{"compound": "SnGe2Si3N8", "space_group": "Pm", "system": "-3% uniaxial strain along [100]", "method": "GGA-PBE", "computed band gap [eV]": 2.63}
{"compound": "GaAl2As3", "space_group": "I-4m2", "method": "GGA-PBEsol", "remark": "without LO-TO splitting", "highest zone-center phonon frequency [cm⁻¹]": 383}
{"compound": "La3Ge2N3O4", "space_group": "#119", "method": "GGA-PBEsol", "formation energy [eV per atom]": -1.89}
{"compound": "AsTaF8", "space_group": "#65", "system": "at p = 2 GPa", "method": "optB88-vdW", "remark": "doubtful: the result may have an error that comes from the set-up or the analysis", "mean electron effective mass [electron masses]": 1.27}
{"compound": "mercury bismuth oxide (HgBiO2)", "space_group": "#194", "system": "at p = 3 GPa", "method": "GGA-PBE", "volume [Å³ per atom]": 19.4}
{"compound": "Al3P2As", "space_group": "Imm2", "method": "r2SCAN+D3(BJ)-ATM", "remark": "without LO-TO splitting", "highest zone-center phonon frequency [cm⁻¹]": 442}
{"compound": "scandium rhenium tin carbide (ScRe5Sn2C2)", "space_group": "#139", "method": "PET-OMat-S (machine-learned potential)", "elastic constant C44 [GPa]": 37.60}
{"compound": "A15 Cr3Si", "system": "-3.6% (111) biaxial strain, out-of-plane dimension fixed", "method": "GGA-PBE", "mean distance to the nearest neighbour [Å]": 2.264, "shortest distance from Cr to its first shell of neighbours [Å]": 2.204, "longest distance from Cr to its first shell of neighbours [Å]": 2.757}
{"compound": "hafnium zirconium titanium oxide (Hf2ZrTiO8)", "space_group": "#21", "system": "+1% (001) biaxial strain", "method": "r2SCAN meta-GGA", "mean electron effective mass [electron masses]": 1.00}
{"compound": "Nb4VSe8", "space_group": "P63/mmc", "method": "r2SCAN meta-GGA", "net magnetic moment [μB per atom]": 0.14}
{"compound": "cobalt nickel silicide (Co3NiSi8)", "space_group": "#65", "system": "uniaxially strained by -2% along [010]", "method": "DFT-LDA", "density of states within about 0.4 eV of the Fermi level [states/eV per atom]": 0.261}
{"compound": "ZrMo3N4", "space_group": "P2/m", "method": "RPBE", "remark": "doubtful: it includes the strain energy of another functional's geometry", "formation energy [eV per atom]": -0.47}
{"compound": "zirconium tin oxide (ZrSnO4)", "space_group": "#65", "method": "GGA-PBEsol", "hole mass (harmonic mean over directions) [m_e]": 1.685}
{"compound": "barium titanium tin oxide (Ba2TiSnO6)", "space_group": "#123", "system": "at p = 9 GPa", "method": "r2SCAN meta-GGA", "remark": "doubtful", "mean electron effective mass [electron masses]": 0.71}
{"compound": "Ni", "method": "GGA-PBE", "density of states within about 0.2 eV of the Fermi level [states/eV per atom]": 1.698, "mean Fermi velocity [10⁵ m/s]": 2.770, "spin polarisation near the Fermi level [%]": -79.79, "shear modulus (Hill average) [GPa]": 93.30, "Young's modulus (Hill average) [GPa]": 241.6, "elastic constant C11 [GPa]": 274.1, "expt.": "shear modulus 76 GPa (electroformed), Young's modulus 206 GPa (fcc), C11 250 GPa (rounded values)"}
{"compound": "strontium tin oxide (SrSnO2)", "space_group": "#11", "method": "DFT-LDA", "hole mass (harmonic mean over directions) [m_e]": 3.143, "shear modulus (Hill average) [GPa]": 15.94, "Young's modulus (Hill average) [GPa]": 41.41, "Poisson's ratio (Hill average)": 0.299, "longitudinal speed of sound in a polycrystal [km/s]": 3.235}